Crystal, Space group, measured, Theory, Calculated smallest direct gap [eV]
BeTe, P6_3mc, "BeTe (zinc blende, F-43m): smallest direct gap 4.1 eV (300 K, optical reflection)", DFT-HSE06, 3.73
CuBe4N3, R-3m, -, DFT-HSE06, 2.24
MoBO3, P-62c, -, DFT-HSE06, 3.78
BeB10C4, C2, -, DFT-HSE06, 2.27